First-principles data

Calculations on Ba4Sr2Ta2O11 (space group Amm2) with HSE06 hybrid DFT yield a theoretical band gap of 4.63 eV. With r2SCAN meta-GGA, we obtain for Dy3ScS4 (space group P4/mmm) a formation energy of -2.21 eV/atom. Calculations on Bi$_{2}$CoMnO$_{6}$ (space group R3) with r²SCAN+U fit to orders, Monte Carlo yield a Curie temperature by the fit to orders of 164 K. In experiments on Bi2CoMnO6 (double perovskite), the Curie temperature is 95 K. With r²SCAN+rVV10, we obtain for LiAlGeN$_{2}$ (space group P-3m1) a bulk modulus of 66 GPa. Calculations on SiAsO3F (space group Pnma) with an optimally tuned hybrid (PBE-based) yield a tuned share of exact exchange at short range of 33.1 % and a spread of the Wannier function that it's tuned on of 0.84 Å². Calculations on Li$_{3}$NbS$_{4}$ (space group P-43m) with r2SCAN meta-GGA yield a volume of 27.9 Å³/atom. With r2SCAN meta-GGA, we obtain for UHfTa$_{2}$C$_{4}$ (space group P6$_{3}$/mmc) a net magnetic moment of 0.00 μB/atom. With DFT (PBE), we obtain for RbIF$_{6}$ (space group R-3) a net magnetic moment of 0.00 μB/atom. With r²SCAN+D4, we obtain for Ag$_{2}$BiTeI$_{3}$ (space group Pm) a volume of 35.5 Å³/atom. Calculations on La$_{3}$SbSe$_{2}$ (space group P6$_{3}$/mmc) with PBEsol, harmonic yield a lowest optical phonon at Γ (negative if imaginary) by PBEsol of 40 cm⁻¹, a highest phonon at Γ without the LO shift by PBEsol of 174 cm⁻¹, a lowest phonon among the waves that double the cell (negative if imaginary) by PBEsol of 22 cm⁻¹, a most imaginary phonon (negative, or 0 if there is none) by PBEsol of 0 cm⁻¹, a top of the phonon spectrum by PBEsol of 174 cm⁻¹ and a mean phonon frequency by PBEsol of 119 cm⁻¹. Calculations on TlAlTe$_{2}$ (space group I4/mcm) with HSE06 hybrid DFT yield a net magnetic moment of 0.00 μB/atom. Calculations on Cu$_{2}$ZnHfTe$_{4}$ (space group P-42m) with HSEsol yield a theoretical band gap of 2.10 eV.